Computed values

ScBr3/SiH2Cl2 thermal ALD of ScSi on Sc/Si-terminated ScSi(010), cell axes ordered c < a < b, doses: 10 Pa for 2 s then 100 Pa for 10 s, with 5 s purges by a mean-field microkinetic model on rev-vdW-DF2 (worse than guessing on published processes) (remark: this model missed its lab check; the model has no silicide that is richer in Si; some by-products' volatility is assumed; no growth of ScSi; that may be false, as this functional puts deposition too far uphill) => net Sc growth per cycle (400 °C) 0.00 atoms/nm²